Crystal, Symmetry, Theory, Bulk modulus B0 [GPa]
AuIn2Sb2, P-1, PET-OMAD-S (machine-learned potential), 57
ScPtSn2, "P4/mmm, No. 123", MACE-MPA-0 (machine-learned potential), 90